Simulation summary

- 3C-SiC (F-43m, No. 216), Mg(Si) center, in its lowest form at each charge: hybrid DFT (HSE06) (remark: not checked against measurements) relaxation volume ΔV_rel of the -2 charge state, Fermi energy at the valence band edge 8.2 Å3, defect relaxation volume in charge state -2 at E_F = E_CBM 9.0 Å3, ∂E^f/∂ε_biax, (001) plane, tensile ε > 0, q = -2, E_F = VBM -157 meV/%, dE_f/dε (uniaxial stress ∥ [110], tensile ε > 0, q = -2, E_F = E_VBM) -83 meV/%
- InGaZnO4 (P2/m), Hf on Ga's site, with its cations ordered, in its lowest form at each charge: DFT (r2SCAN) (remark: not checked against measurements) relaxation volume ΔV_rel of the +1 charge state, Fermi energy at the valence band edge 11.1 Å3, defect relaxation volume in charge state +1 at E_F = E_CBM 14.2 Å3, ∂E^f/∂ε_biax, (001) plane, tensile ε > 0, q = +1, E_F = VBM 36 meV/%, dE_f/dε (uniaxial stress ∥ [100], tensile ε > 0, q = +1, E_F = E_VBM) 13 meV/%
- theta-Al2O3, Ge(i) center, in the lowest form on its migration path: DFT (r2SCAN) (remark: not checked against measurements) defect relaxation volume for q = 0 21.6 Å3
- rutile SnO2, Va(O) center, in its lowest form at each charge: DFT (r2SCAN) (remark: not checked against measurements) relaxation volume ΔV_rel of the +1 charge state, Fermi energy at the valence band edge 1.8 Å3, defect relaxation volume in charge state +1 at E_F = E_CBM 10.4 Å3